Hf_Si near the o-Hf<sub>0.5</sub>Zr<sub>0.5</sub>O<sub>2</sub>(100)/a-SiO<sub>2</sub> interface, d = 2.1 Å from interface 2 into a-SiO<sub>2</sub>, local coordination 4 × O; TASK (remark: one site in one model; shallow levels aren't counted; includes a wider rearrangement of the stack; a more oxidized form may be more stable; its depth differs with its charge); thermodynamically stable charge state at E<sub>F</sub> = E<sub>VBM</sub> of orthorhombic Hf<sub>0.5</sub>Zr<sub>0.5</sub>O<sub>2</sub>: 4 e; equilibrium defect charge state for E<sub>F</sub> at the orthorhombic Hf<sub>0.5</sub>Zr<sub>0.5</sub>O<sub>2</sub> CBM: 0.00 e